chlorine substituted on an Mo site at the coincidence interface of tetragonal MoSi₂(110) with O-terminated low (α) quartz SiO₂(0001), substituting for Mo on the interface plane, one solute atom per 1.59 nm², matched at 9:7 surface cells, rotated by 19°, SiO2 strained by 4.4% and 4% | DFT-r2SCAN (remark: not checked against measurements; an idealized interface, with no sites tried inside the SiO2; the partner has distorted; an atom of the other material was displaced; the solute relaxes over 1 Å off that site) | E_seg relative to a substitutional site in bulk MoSi₂ (negative if bound): -8.07 eV
B-on-Si substitution at the tetragonal-MoSi₂(110)/3C-SiC(111) coincidence interface, Si-terminated on the SiC side, solute at an Si site, 0.8 Å from the interface plane, 0.71 nm² of interface per solute atom, matching 4:9 surface unit cells, rotated 0.1°, SiC at -2% and -2.3% strain | DFT-r2SCAN (remark: not checked against measurements; an idealized interface, with no sites tried inside the SiC) | E_seg relative to a substitutional site in bulk MoSi₂ (negative if bound): 0.09 eV
Si on the Mo site at the coincidence interface between the (110) face of tetragonal MoSi₂ and two graphene layers, antisite coverage 1 atom per 0.71 nm², 4 surface cells matched to 13, twisted by 13.9°, graphene lattice strained 2.1% and 1.8% | r²SCAN+rVV10 (remark: not checked against measurements; an idealized interface, with no sites tried inside the graphene) | solute segregation energy to the energetically preferred site from a substitutional site in bulk MoSi₂ (negative if bound): -4.10 eV
Cu substituting for Si at the coincidence interface of tetragonal MoSi₂(110) with Ti(0001), solute substituted into the most open Si site, one per 0.71 nm², 4:9 surface cells matched, rotation angle 0.1°, Ti strains 2.8% and 2.5% | DFT-r2SCAN (remark: not checked against measurements; an idealized interface, with no sites tried inside the Ti; a lower structure may exist; a lower, rearranged form isn't counted) | E_seg relative to a substitutional site in bulk MoSi₂ (negative if bound): 0.39 eV